We ran LDA on the (110) surface plane of TaNbW2 (Fm-3m) (11.3 Å film) and found that its density of states within about 0.2 eV of the Fermi level is 0.806 states/eV per atom.
We ran vdW-DF-cx on the (110) surface of PdAu4Ag4 (I4/mmm) (12.2 Å film) and found that its density of states within about 0.2 eV of the Fermi level is 0.269 states/eV per atom.
We ran vdW-DF-C09 on the (001) surface plane of LaNiAu2 (Cmcm) (3.7 Å film) and found that its density of states within about 0.2 eV of the Fermi level is 0.783 states/eV per atom.
When a (001) film of Au6Ag5In (about 12 Å thick ({110} on the underlying tetragonal axes), with Pd for the outermost Au) is calculated with PBEsol, the density of states within about 0.2 eV of the Fermi level is 0.307 states/eV per atom.